* antiperovskite AsMg3N: strained cells' stresses (r2SCAN+rVV10) P-wave modulus M as provided to AMSET 206 GPa
* Sc3Se2Te2 [C2/m]: DFT-r2SCAN magnetic moment per atom 0.00 μB/atom
* C3GeZr4 [P6_3/mmc], (10-12) face: DFT-r2SCAN surface energy σ 2.24 J/m2
* OSn2Zr6 [P4/mnc], (201) face: DFT-PBEsol surface energy σ 1.65 J/m2
* TlPbSe2 [Pmmn]: DFT-HSE06 theoretical energy gap 0.00 eV
* AlSiCN [P3m1]: DFT-HSE06 aa component of the lattice thermal conductivity tensor at 300 K (phonon Boltzmann equation, DFT-HSE06) 350.22 W/m-K, lattice thermal conductivity κb at 300 K from HSE06 BTE calculations 350.22 W/m-K, phonon thermal conductivity along c at 300 K from Boltzmann transport calculations with the HSE06 hybrid functional 240.51 W/m-K, HSE06 BTE mean free path Λ50 at 50% thermal conductivity accumulation at 300 K 494.3 nm, directionally averaged lattice thermal conductivity κL of the isotopically pure crystal at 300 K from the HSE06 phonon BTE 321.90 W/m-K, fractional four-phonon scattering rate Γ4/Γ_tot of heat-carrying phonons at 300 K from the HSE06 Boltzmann transport equation (BTE) 1.6 %
* CaGeHfO5 [P-1], NSP calculation: DFT-r2SCAN V/N 13.2 Å³ per atom
* La3BiO2 [I4/mmm], (001) surface: DFT-r2SCAN surface energy σ 0.69 J/m2
* HfMn3Pd12 [Im-3m]: DFT-r2SCAN max. atomic moment 4.19 Bohr magnetons, magnetisation μ0M 0.67 T, absolute spin polarisation at the Fermi level 21 %, min(E_non-FM) − EFM 15.3 meV per magnetic atom
* LaSbO4 [Pbcn]: DFT-HSE06 magnetic moment per atom 0.00 μB/atom
* Mg2SSe [P-4m2]: Boltzmann equation in the hybrid HSE06 κC/(κP + κC) at 300 K (phonon BTE, HSE06) 0.34 %, lattice thermal conductivity anisotropy ratio κ_max/κ_min at 300 K (BTE, HSE06) 1.28, smallest eigenvalue of κ_lat (HSE06, phonon BTE, T = 300 K) 16.54 W/m-K, mean phonon Γ/ω (HSE06, 300 K) 0.7 %, orientation-averaged phonon thermal conductivity at 300 K calculated with the HSE06 hybrid functional 19.63 W/m-K
* MgPb2Bi2 [Cmc21], (010) surface: r2SCAN+rVV10 surface energy σ 0.36 J/m2
* AgGaS3Zn [Cm], (010) face: r2SCAN+rVV10 surface energy σ 0.55 J/m2
* SrYAgS3 [Cmcm]: r2SCAN+rVV10 magnetic moment per atom 0.00 μB/atom
* In6Si2O7 [P-3], (10-11) surface: DFT-r2SCAN (remark: perhaps lowered by a distortion) surface energy σ 0.25 J/m2
* scandium(III) oxide [R-3c]: DFT-r2SCAN r2SCAN Boltzmann-transport lattice thermal conductivity κl along the best-conducting direction at 300 K 15.54 W/m-K
* PrPdSn [Pnma]: DFT-r2SCAN (remark: 4f levels left out) theoretical energy gap 0.00 eV
* InIrLi2 [F-43m]: r2SCAN, from the optical spectrum ωp,intra 6.14 eV
* C3HfZr2 [P-3m1]: Eliashberg theory (on r2SCAN's linear response, with PBEsol's spin-orbit correction) Sommerfeld coefficient γ (r2SCAN, SOC-corrected where applicable) 1.78 mJ/(mol K²), anisotropic Eliashberg Tc (r2SCAN, with any spin-orbit correction) 0.0 K, electron-phonon interaction constant λ 0.18, isotropic Eliashberg Tc 0.0 K, r2SCAN λ⟨ω²⟩ with spin-orbit correction where applied 453 meV², α²F-weighted log-average phonon energy from r2SCAN, including any correction for SOC 40.7 meV
* Li3Pd4 [R-3]: r2SCAN+rVV10 shear modulus 28 GPa, elastic modulus (E) 78 GPa
* Sc3AlB4 [Pmmm]: DFT-PBEsol shear modulus 139 GPa, elastic modulus (E) 319 GPa
* RhSSb [P2_13]: full matrix elements in PBEsol, on HSE06's bands (remark: not converged) μp (full-matrix-element calculation) 300 cm2/V·s
* Cd7Pt4Sr3 [C2/m]: DFT-r2SCAN magnetic moment per atom 0.00 μB/atom
* γ-C2S [Pnma]: Boltzmann equation in r2SCAN proportion of κL due to wave-like phonon tunnelling at 300 K (Boltzmann equation, r2SCAN) 5.75 %, lattice thermal conductivity anisotropy ratio κ_max/κ_min at 300 K (BTE, r2SCAN) 1.70, lattice contribution to the thermal conductivity along the least conducting axis at 300 K, calculated by solving the BTE with the r²SCAN functional 5.24 W/m-K, r2SCAN BTE mode-averaged phonon linewidth normalized by frequency at 300 K 1.45 %, κl,avg at T = 300 K (r²SCAN) 7.43 W/m-K